Calculations on BiBr2O2Y (Pmma) with r2SCAN+rVV10 yield a mean electron effective mass of 0.62 electron masses.